Computed values

CuAgCdGeSe2Te2 (P1) was studied in PET-MAD-S 1.6+D3(BJ) (machine-learned potential), where its mean atomic volume equals 27 A^3/atom.
Fe3Pt (I4/mmm) was studied in r²SCAN (remark: without LO-TO splitting), where its ω_max(Γ) equals 286 1/cm.
Within GGA-PBEsol, orthorhombic InHf3N (Cmcm, no. 63) is found to have an average DOS within approximately ±0.4 eV of the Fermi level of 0.499 states/eV per atom.
Within AM05, tetragonal CuRh4Zr5 (110) (P4/mmm, no. 123) (7.0 Å thick layer) is found to have an electron work function of 3.3 eV.
tetragonal GaAu5Ba2 (100) (I4mm, no. 107) (16.3 Å thick layer) was studied in GGA-PBEsol, where its calculated energy gap equals 0.0 eV.
Within PET-OMat-S (machine-learned potential), Co4As3PS4 (Cm) is found to have a transverse wave speed cT in a polycrystalline solid of 3.889 km/s and a Debye temperature from elastic constants of 524.4 K.
Within GGA-PBEsol, Se_I (site 2 of 2) in orthorhombic AgCs4I3 (Cmmm, no. 65) (1 out of 12) is found to have a total magnetization of the cell of 1 μ_B and a maximum site-projected spin moment of 0.358 μ_B.
Within LDA, S_Se (site 1 of 2) in hexagonal ScSe (scandium monoselenide) (P6_3/mmc, no. 194) (1 out of 16) is found to have a substitution energy of -1.0 eV.
Within HSE06, NiIn2SnO6 (R3) is found to have a calculated largest energy gap near the Fermi level of 2.564 eV, a calculated gap between the highest occupied and lowest unoccupied levels of 2.564 eV and a maximum site-projected spin moment of 1.733 μ_B.
Ga_Ge (next to 1 S and 5 Te) in monoclinic Ge6SSeTe4 (Pm, no. 6) (1 out of 24) was studied in GGA-PBEsol, where its unit cell dimension a equals 7.313 Å, its unit cell dimension b equals 4.068 Å, its length of lattice vector c equals 9.953 Å, its average distance from the dopant site to its 6 nearest neighbors equals 2.922 Å and its relative change in volume per atom equals -0.445 %.
Within HSE06, neutral v_La in tetragonal Ni4La2P3 (I-4m2, no. 119) (periodic cell with 36 atoms) is found to have an average DOS within approximately ±0.4 eV of the Fermi level of 0.270 states/eV per atom.
Pd_Al in β1-AlCu3 (1 out of 8) was studied in HSE06 (remark: doubtful), where its substitution energy equals 0.4 eV.
A (001) film of Ir2Rh (about 11 Å thick, with Co for the outermost Rh) was studied in HSEsol, where its calculated energy gap equals 0.0 eV.
Within GGA-PBEsol, monoclinic NiW2P3 (100) (C2/m, no. 12) (6.1 Å thick layer) is found to have an electron work function of 4.6 eV.
tetragonal Cu3Pt (100) (I4/mmm, no. 139) (5.6 Å thick layer) was studied in r²SCAN, where its average DOS within approximately ±0.2 eV of the Fermi level equals 0.334 states/eV per atom.
Within r²SCAN+SOC, rhombohedral ZnCaAsH (R-3m, no. 166) (remark: doubtful: it includes the strain energy of another functional's geometry) is found to have a ΔHf of -0.8 eV/atom.